Crystal  Symmetry  Theory  Result
Ru3Sc5  P63/mcm  r2SCAN  average volume per atom 19 Å³ per atom
AuCuV  P4/nmm  r2SCAN  maximum ρλ over the transport axes 18.3 ×10⁻¹⁶ Ω m²
CrTi2Si6  C222  r2SCAN  optical absorption per unit volume of a small spherical particle in water between 400 and 700 nm 8.4 μm²/μm³; optical absorption per unit volume of a small spherical particle in water between 700 and 1350 nm 4.6 μm²/μm³
Ba3AgSi2O8  C2/m  r2SCAN  splitting between the top valence band and the next same-spin band 0.08 eV
monoclinic LiV2P3O12  -  r2SCAN+U  zz component of the Li electric-field-gradient tensor in its principal axis system -0.142 ×10²¹ V/m²; Li quadrupolar asymmetry parameter ηQ 0.54; Li quadrupolar coupling constant CQ (absolute value) 0.138 MHz; maximum lithium nuclear quadrupole resonance (NQR) frequency 0.072 MHz
CrZnCsSe3  P21/m  r2SCAN+rVV10  net magnetic moment μ 0.5 μ_B/atom
NbBi3O7  C2221  HSE06  calculated Eg^dir 3.16 eV; calculated SOC-corrected band gap 2.84 eV; calculated SOC-corrected minimum direct gap 2.97 eV
ThPtAl  P-62m  r2SCAN  unscreened Drude plasma frequency ħω_p 2.77 eV; smallest principal Drude plasma energy ħω_p 2.35 eV; lowest bulk plasmon energy 15.22 eV; plasmonic FOM (−Re ε/Im ε) at 633 nm 0.01; solar-weighted absorptance of an optically thick sample 43 %; visible light transmittance of a 10 nm film 21 %